{"compound": "zinc-blende SnGe", "method": "DFT (PBEsol)", "lattice constant a [Å]": 6.116, "density [g/cm³]": 5.554, "mean distance to the nearest neighbour [Å]": 2.649, "mean distance from Sn to its 4 nearest neighbours [Å]": 2.649}
{"compound": "Zr3RhCu2", "space_group": "Cmmm", "system": "(100) surface plane, d_slab = 6.8 Å", "method": "DFT (PBE)", "work function [eV]": 3.82}
{"compound": "CoFe", "space_group": "R-3m", "system": "(11-20) surface plane, d_slab = 8.9 Å", "method": "DFT (PBE)", "net magnetic moment [μB/atom]": 2.17}
{"compound": "FeCoPtNi", "space_group": "Pmm2", "system": "(110) surface plane, d_slab = 8.4 Å", "method": "DFT (PBEsol)", "density of states within about 0.2 eV of the Fermi level [states/eV per atom]": 1.040, "spin polarisation near the Fermi level [%]": -63.75, "largest spin moment on one atom [μB]": 2.897}
{"compound": "BaSrHf2O6", "space_group": "I-42m", "system": "(100) surface, 5.8 Å film", "method": "DFT (PBE)", "electron affinity [eV]": 1.41}
{"compound": "wurtzite InN", "space_group": "P63mc", "system": "(11-20) surface, 3.5 Å film", "method": "DFT (PBEsol)", "surface energy [J/m2]": 1.22}
{"compound": "hcp palladium", "method": "DFT (r2SCAN)", "density of states within about 0.2 eV of the Fermi level [states/eV per atom]": 2.186, "mean Fermi velocity [10⁵ m/s]": 2.382}
{"compound": "zinc tin nitride", "space_group": "P-6m2", "system": "neutral H interstitial, 32-atom supercell, elemental reference states", "method": "DFT (PBE)", "remark": "doubtful: it includes the strain energy of another functional's geometry", "formation energy [eV]": -0.27}
{"compound": "Hf5NbN6", "space_group": "C2/m", "method": "SevenNet-0 (machine-learned potential)", "remark": "without LO-TO splitting", "highest zone-center phonon frequency [cm-1]": 516}
{"compound": "HfSnSe4", "space_group": "C2/m", "system": "two-dimensional crystal, 1-layer", "method": "HSE06@PBE", "calculated band gap [eV]": 1.32}
{"compound": "γ′-Ni3Al", "space_group": "Pm-3m", "system": "(111) surface, 6.1 Å film", "method": "DFT (PBEsol)", "mean distance to the nearest neighbour [Å]": 2.456, "distance between the film's outermost nuclei [Å]": 4.151, "shortest distance between two atoms [Å]": 2.448}
{"compound": "BeZnO2", "space_group": "Pmn21", "method": "DFT-LDA", "calculated band gap [eV]": 2.52}